Calculated properties

Compound	Symmetry	Case	Method	Remark	Result
dimanganese boride	#140	(100) surface plane, 10.0 Å film	optB86b-vdW	doubtful	average DOS within approximately ±0.2 eV of the Fermi level 0.874 states/eV per atom; electron spin polarization in an energy window around EF -13.58 %; maximum site-projected spin moment 2.704 μB
HfFeGe	#129	(001) surface plane, 12.4 Å film	hybrid DFT (HSE06)	-	average DOS within approximately ±0.2 eV of the Fermi level 0.326 states/eV per atom
Cr₂Te₂BrI	#25	freestanding sheet, 1 layer	r2SCAN+rVV10	-	average DOS within approximately ±0.2 eV of the Fermi level 0.208 states/eV per atom; electron spin polarization in an energy window around EF 70.38 %; maximum site-projected spin moment 3.319 μB
Y₅ScAl₄	#123	(110) surface plane, 5.0 Å film	HSE12	doubtful	average DOS within approximately ±0.2 eV of the Fermi level 0.540 states/eV per atom
LaTiIr₂Ga	#119	(100) surface plane, 4.1 Å film	optB88-vdW	-	average DOS within approximately ±0.2 eV of the Fermi level 1.003 states/eV per atom
Sc2PdCu2	P4/mbm	(101) surface, 12.3 Å film	DFT (PBEsol)	-	average DOS within approximately ±0.2 eV of the Fermi level 0.817 states/eV per atom
Sc₂Pt₄AlGe	#38	-	r2SCAN+SOC	-	average DOS within approximately ±0.2 eV of the Fermi level 0.266 states/eV per atom
Ni3In2	P63/mmc	(10-11) surface, 8.5 Å film	hybrid DFT (HSE06)	-	average DOS within approximately ±0.2 eV of the Fermi level 0.350 states/eV per atom